Computed values

DFT (PBEsol) predicts that a P-on-O substitution (PO) (site 3 of 4) in h-YInO3 (1 in every 18 substituted) has a substitution energy of 7.04 eV.